ordered Ga<sub>0.875</sub>Al<sub>0.125</sub>As (space group F-43m), substitutional ruthenium on the gallium site, ordered alloy, Wyckoff position 4a, coordinated by 4 As at an average distance of 2.46 Å; r2SCAN meta-GGA (remark: the spin is unsure); unpaired-electron count n<sub>unp</sub> at a net charge of +1: 0.0; unpaired-electron count n<sub>unp</sub> at a net charge of 0: 1; unpaired-electron count n<sub>unp</sub> at a net charge of -1: 0.0; μ_Ru in the PAW sphere at defect charge state q = 0: 0.55 Bohr magnetons
amorphous In-Zn oxide (In:Zn = 1:2), O atom (bonded to 2 In and 2 Zn; to 2 In and 1 Zn without the defect; 2.75 Å from the defect) at interstitial H (charge -1; as a hydroxyl; nearest metals Zn at 2.4 Å, Zn at 2.4 Å, Zn at 2.4 Å, Zn at 2.4 Å and In at 2.5 Å); HSE06 on r2SCAN geometries (remark: such values missed their lab check; a learned potential made the glass; it may ionize in a larger cell; metals trap two of the electrons, and in HSE06 such forms are almost never as stable as charge +1); electric quadrupole coupling constant C_Q of the O-17 nucleus: 2.51 MHz
H in place of one Si atom in the top plane of the Ni/Si-terminated NiSi(010) surface, axes b < a < c, H sits at the side of the vacancy, whose formation is included; rev-vdW-DF2; H z-coordinate relative to the top atoms of the clean slab (positive towards vacuum): 0.61 Å; H off-centering distance: 1.40 Å; d<sub>min</sub>(H–Ni): 1.60 Å; Bader charge on H: -0.25 e; maximal displacement magnitude among host atoms: 0.14 Å
ZnO, complex formed by substitutional silver on the zinc site and substitutional gallium on the zinc site, charge +1, spin 1/2, about C1 symmetry, nucleus: O with 3 Zn at 1.93 to 1.99 Å and 1 Ag at 2.08 Å, 2.08 Å from the atom with the most spin; r2SCAN on HSE06 geometries (remark: in a test radical the isotropic part was over 25% off the all-electron value); isotropic ¹⁷O HFCC: -25.4 MHz; anisotropic part b of the ¹⁷O hyperfine interaction (A∥ = a<sub>iso</sub> + 2b): -23.5 MHz
Ru diffusion along the coincidence interface of Mo(001) with TiN(001), 8:9 surface unit cells, twist angle 45°, in-plane strain in TiN of -0.7% and -0.7%; GGA-PBEsol (remark: the same calculation in r2SCAN missed its lab check; an idealized interface); Q along [010] (formation + migration): 3.43 eV; Q along [-100] (formation + migration): 3.43 eV; activation energy difference relative to bulk diffusion, along the easiest direction: -0.33 eV; activation enthalpy of s·δ·D<sub>gb</sub> relative to volume diffusion, lowest-energy direction: -2.17 eV
reaction CN* → C* + N* on Al/Cu-terminated η2-CuAl(001) (axes b < c < a); rev-vdW-DF2; d<sub>TS</sub>(C-N), breaking bond: 2.11 Å; magnitude of the TS imaginary frequency with the slab atoms held fixed: 354 cm⁻¹; net Bader charge of the adsorbate at the transition state: -3.22 e; zero-point energy correction to the forward activation energy: -0.06 eV
F-covered AlN(0001) (3 F per 4 topmost Al), surface Al atom (bonded to 3 N, and to N of the adsorbate; 1.9 Å below the adsorbate-free surface's top heavy atom) beside intact adsorbed aniline, areal coverage of 1.00 per square nanometer; HSE06 ΔSCF on r2SCAN+rVV10 geometries (remark: its lab check passed, but had no case like this; the slab has an unscreened polarization field; the slab's own field lowers the top's lines by roughly 0.55 eV against the substrate's; a bond of the surface opens); aluminum 2p3/2 core-electron binding energy shift (ΔCEBE) from the same level in the substrate: 0.06 eV
InP, substitutional platinum on the indium site, charge +1, spin 1, about Cs symmetry, nucleus: Pt with 4 P at 2.32 to 2.36 Å, part of the defect and with the most spin; DD-PBE0 on HSE06 geometries (remark: the ground state is unsure); net spin within the atom's Voronoi cell: 0.549 electrons
one Ne atom on free-standing pristine monolayer InSe; rev-vdW-DF2 on r2SCAN+rVV10 geometries (remark: r2SCAN+rVV10 missed its lab check on the few such cases measured); adsorption energy at the physisorption minimum (negative for binding): -0.025 eV; ΔE (in-pore well, vs. free gas): 0.94 eV
Ti–CH<sub>3</sub>CH(CH<sub>3</sub>)O bond scission in surface-bound Ti(CH<sub>3</sub>CH(CH<sub>3</sub>)O)4, yielding Ti(CH<sub>3</sub>CH(CH<sub>3</sub>)O)3* and CH<sub>3</sub>CH(CH<sub>3</sub>)O*, on the Si-terminated (111) facet of C54-phase TiSi<sub>2</sub> with 13.2 coadsorbed H atoms per nm², 1.82 nm² surface supercell; harmonic transition-state theory on r2SCAN+rVV10//rev-vdW-DF2 (remark: the same calculation in rev-vdW-DF2 missed its lab check on clean surfaces' barriers; the surface itself rearranges; the layer has a lower arrangement that the search missed; the saddle has no imaginary mode on a rigid slab; the search may have missed a lower arrangement of the layer; may include a further rebuilding of the surface; may be too fast, as any rise to the separated fragments isn't counted); log10(k<sub>f</sub>/s⁻¹) at 200 °C: -2.0; log10(k<sub>f</sub>/s⁻¹) at 300 °C: 0.7; log10(k<sub>f</sub>/s⁻¹) at 400 °C: 2.6
rutile TiO<sub>2</sub> with 1 Ti replaced by La and 1 by V in a supercell of 16 formula units, lowest-energy configuration found, zero stress, space group P1; GGA-PBEsol (remark: not checked against measurements; the rutile cell is partly reconstructed; the rutile cell can't hold a distortion that may lower it); computed band gap: 1.85 eV
CoAl (space group Pm-3m), in hydrostatic tension; GGA-PBEsol; hydrostatic tensile stress at a mean linear strain of 0.8%: 4.37 GPa; hydrostatic tensile stress at a mean linear strain of 2%: 10.1 GPa; hydrostatic tensile stress at a mean linear strain of 4%: 17.7 GPa; hydrostatic tensile stress at a mean linear strain of 6%: 23.2 GPa; hydrostatic tensile stress at a mean linear strain of 8%: 27.1 GPa; hydrostatic tensile stress at a mean linear strain of 10%: 29.8 GPa